r2SCAN+rVV10 gives SnMoPtSe6 (tin molybdenum platinum selenide) [Cm] (remark: doubtful: the cell and its end members may not have kept one structure) an energy of mixing from Sn2PtSe6 and Mo2PtSe6 in the C2/m structure of 130.2 meV/atom.